Computed values

KCuGaO3 (C2/c) | DFT (r2SCAN) | volume: 13.5 Å³/atom
NbMnSi (P6̄2m) | DFT (r2SCAN) | density: 6.77 g/cm³ | states at Fermi level: 0.53 per eV per atom
LiH₄BO₄ (I4̄) | r²SCAN+rVV10 | density: 1.81 g/cm³ | energy above competing phases: 39 meV/atom | cohesive energy: 4.52 eV/atom; vs measured: LiH4BO4 (Pbca): density = 1.8 g/cm³ (298 K)
NaTaWO₆ (P3), without spin polarization | DFT (r2SCAN) | energy of formation: -2.59 eV/atom
graţianite (Bi₂MnS₄) | DFT (r2SCAN) | volume: 24.0 Å³/atom
Cd3AsI3 (Cm) | hybrid DFT (HSE06) | calculated band gap: 1.69 eV
InSe (Pnnm) | DFT (r2SCAN) | net moment: 0.00 μB/atom
Mn₂Co₂B (Ibam) | DFT (r2SCAN) | largest atomic moment: 2.94 μB | magnetisation: 0.00 T | size of the spin polarisation at Fermi level: 0.0 % | lead of parallel spins over the best other order: -30.1 meV per magnetic atom